amorphous SiO2 bearing 4.1 Si-CH3 per nm², with adsorbed ClF3, coverage 0.69 per nm², reacted: split into FCl (unbound), CH3F (with CH3 from the surface, unbound) and F (on Si), 2 Cl-F bonds opened
functional: ωB97M-V//r²SCAN+rVV10
remark: not checked against measurements; one small patch, and a learned potential made the glass; other products may be lower
reactive adsorption energy from the gas (negative if exothermic): -6.47 eV

SiCl4 adsorbed on hydroxylated wurtzite ZnO(10-10), with 3.0 terminal OH, 3.0 bridging OH and 3.0 H2O per nm², coverage 0.75 per nm², reacted: split into SiOHCl3 (with OH from the surface, unbound) and Cl (on Zn), 1 Si-Cl bond opened
functional: ωB97M-V//r²SCAN+rVV10
remark: not checked against measurements; other products may be lower
reactive adsorption energy from the gas (negative if exothermic): -1.81 eV

SiH4/a-HfO2, clean amorphous surface, coverage 0.84 per nm², reacted: split into SiH3 (on O) and H (on Hf), 1 Si-H bond opened
functional: ωB97M-V//r²SCAN+rVV10
remark: not checked against measurements; one small patch, and a learned potential made the glass; other products may be lower
reactive adsorption energy from the gas (negative if exothermic): -1.66 eV

CF3COOH adsorbed on bare Si(100), with buckled dimers (p(2×2)), coverage 0.85 per nm², reacted: split into C2O2F3 (on Si) and H (on Si), 1 O-H bond opened
functional: ωB97M-V//r²SCAN+rVV10
remark: the same calculation in r2SCAN+rVV10 missed its lab check; other products may be lower
reactive adsorption energy from the gas (negative if exothermic): -3.12 eV

AlCl3 adsorbed on GaN(0001), with three F for every four top Ga atoms, coverage 0.95 per nm², reacted: split into AlCl2 (on F and Ga) and Cl (on Ga), 1 Al-Cl bond opened
functional: HSE06-D3//r²SCAN+rVV10
remark: not checked against measurements; the slab has an unscreened polarization field; counts from the monomer, though the vapour can be largely dimers; other products may be lower
reactive adsorption energy from the gas (negative if exothermic): -4.06 eV

HfCp(NMe2)3 adsorbed on bare TiN(111), ending in Ti, coverage 0.68 per nm², reacted: split into HfC11H20N3 (on Ti) and 3 × H (on Ti), 3 Hf-C and 4 C-H bonds opened and 1 Hf-H bond formed
functional: rev-vdW-DF2
remark: the same calculation in r2SCAN+rVV10 missed its lab check; other products may be lower
reactive adsorption energy from the gas (negative if exothermic): -9.47 eV

AlMeCl2 adsorbed on bare W(110), coverage 0.88 per nm², reacted: split into AlCH3 (on W) and 2 × Cl (on W), 2 Al-Cl bonds opened
functional: vdW-DF2
remark: the same calculation in r2SCAN+rVV10 missed its lab check; counts from the monomer, though the vapour can be largely dimers; other products may be lower
reactive adsorption energy from the gas (negative if exothermic): -1.92 eV

SF4 adsorption complex on clean Ir(111), coverage 0.98 per nm², reacted: split into SF3 (on Ir) and F (on Ir), 1 S-F bond opened
functional: rev-vdW-DF2
remark: the same calculation in r2SCAN+rVV10 missed its lab check; other products may be lower
reactive adsorption energy from the gas (negative if exothermic): -1.04 eV

CF2 adsorbed on hydroxylated β-Ga2O3(010), with 5.8 terminal OH and 5.8 bridging OH per nm², coverage 0.73 per nm², reacted: CHOF2 (with OH from the surface, on Ga)
functional: HSE06-D3//r²SCAN+rVV10
remark: not checked against measurements; other products may be lower
reactive adsorption energy from the gas (negative if exothermic): -1.95 eV

RuO4 on clean Ta-terminated θ-TaN(0001), coverage 1.12 per nm², reacted: split into Ru (on Ta) and 4 × O (on Ta), 4 Ru-O bonds opened
functional: r²SCAN+rVV10
remark: this method missed its lab check; the surface is metastable, as it has a lower form; other products may be lower
reactive adsorption energy from the gas (negative if exothermic): -20.39 eV

fluorine adatom on germanium (110) whose top-layer atoms each carry one hydrogen atom, coverage 0.74 per nm², reacted: HF (with H from the surface, unbound)
functional: rev-vdW-DF2//r²SCAN+rVV10
remark: not checked against measurements; other products may be lower
reactive adsorption energy from the gas (negative if exothermic): -3.36 eV

BCl3 on p(2×1)-O/Mo(110), 0.5 ML O in threefold hollows, coverage 0.89 per nm², reacted: split into BCl2 (on Mo and O) and Cl (on Mo), 1 B-Cl bond opened
functional: vdW-DF2
remark: not checked against measurements; other products may be lower
reactive adsorption energy from the gas (negative if exothermic): -1.67 eV

HCl on the clean rutile SnO2(110) surface, coverage 0.78 per nm², reacted: split into Cl (on Sn) and H (on O), 1 Cl-H bond opened
functional: RPBE-D3//r²SCAN+rVV10
remark: not checked against measurements; depends on the slab's thickness
reactive adsorption energy from the gas (negative if exothermic): -2.02 eV

Cr(CO)6 adsorption complex on clean Ru(0001), coverage 0.99 per nm², reacted: split into CrC4O4 (on Ru) and 2 × CO (on Ru), 2 Cr-C bonds opened
functional: r²SCAN+rVV10
remark: this method missed its lab check; other products may be lower
reactive adsorption energy from the gas (negative if exothermic): -4.29 eV

CO2/a-InGaZnO4 with 6.9 surface OH groups per nm², coverage 0.86 per nm², reacted: CHO3 (with OH from the surface, on In and Zn)
functional: r²SCAN+rVV10
remark: not checked against measurements; one small patch, and a learned potential made the glass; the surface is metastable, as it has a lower form; other products may be lower
reactive adsorption energy from the gas (negative if exothermic): -1.06 eV

PCl3 bound to hydroxylated monoclinic ZrO2(-111), areal density of bridging OH 4.5/nm², coverage 0.75 per nm², reacted: split into PCl (on O) and 2 × Cl (on Zr), 2 P-Cl bonds opened
functional: HSE06-D3//r²SCAN+rVV10
remark: not checked against measurements; other products may be lower
reactive adsorption energy from the gas (negative if exothermic): -2.49 eV

SiMe3(OEt) adsorbed on bare monoclinic WO3(001), coverage 0.92 per nm², reacted: split into SiC4H11O (on O) and CH3O (with O from the surface, unbound), 1 Si-C bond opened
functional: rev-vdW-DF2//r²SCAN+rVV10
remark: not checked against measurements; electrons probably enter the slab's conduction band, so it's sensitive to the cell and method; other products may be lower
reactive adsorption energy from the gas (negative if exothermic): -1.27 eV

AlMe2Cl adsorbed on bare Co(0001), coverage 1.19 per nm², reacted: split into AlCH3 (on Co), CH3 (on Co) and Cl (on Co), 1 Al-C and 1 Al-Cl bonds opened
functional: rev-vdW-DF2
remark: the same calculation in r2SCAN+rVV10 missed its lab check; counts from the monomer, though the vapour can be largely dimers; other products may be lower
reactive adsorption energy from the gas (negative if exothermic): -2.03 eV

PH3 adsorption complex on clean Ti(0001), coverage 0.84 per nm², reacted: split into P (on Ti) and 3 × H (on Ti), 3 P-H bonds opened
functional: RPBE
remark: the same calculation in r2SCAN+rVV10 missed its lab check; the slab's magnetism is unchecked
reactive adsorption energy from the gas (negative if exothermic): -4.83 eV

amorphous Al2O3 with 7.2 F per nm², with adsorbed F2, coverage 0.90 per nm², reacted: split into 2 × F (on Al), 1 F-F bond opened
functional: rev-vdW-DF2//r²SCAN+rVV10
remark: not checked against measurements; one small patch, and a learned potential made the glass; the surface is metastable, as it has a lower form; other products may be lower
reactive adsorption energy from the gas (negative if exothermic): -3.08 eV

B2H6 adsorbed on bare AlN(10-10), coverage 1.08 per nm², reacted: 1 of its B on 1 N, 1 of its B on 1 Al, rearranged, and in the adsorbate 1 B-H bond opened
functional: RPBE-D3//r²SCAN+rVV10
remark: not checked against measurements; other products may be lower
reactive adsorption energy from the gas (negative if exothermic): -2.30 eV

MgCp2 adsorbed on bare Cu(111), coverage 1.14 per nm², reacted: split into MgC5H5 (on Cu) and C5H5 (on Cu), 5 Mg-C bonds opened
functional: r²SCAN+rVV10
remark: this method missed its lab check; other products may be lower
reactive adsorption energy from the gas (negative if exothermic): -1.83 eV

SiHMe3 adsorbed on bare Pt(111), coverage 0.94 per nm², reacted: split into SiC3H9 (on Pt) and H (on Pt), 1 Si-H bond opened
functional: r²SCAN+rVV10
remark: this method missed its lab check; other products may be lower
reactive adsorption energy from the gas (negative if exothermic): -2.29 eV

Hf(NMe2)4 adsorbed on bare RuO2(110), coverage 0.85 per nm², reacted: its Hf on 3 O and 1 Ru, 2 of its N on 1 Ru, rearranged, and in the adsorbate 1 N-N bond formed
functional: r²SCAN+rVV10
remark: this method missed its lab check; the slab's magnetism is unchecked; the slab's magnetism is probably much exaggerated; other products may be lower
reactive adsorption energy from the gas (negative if exothermic): -5.03 eV